r2SCAN meta-GGA gives Cu and Zn on each other's sites in Zr6Cu7Zn16 (space group Fm-3m) (charge: 0) an energy to exchange two nearby atoms of 0.11 eV.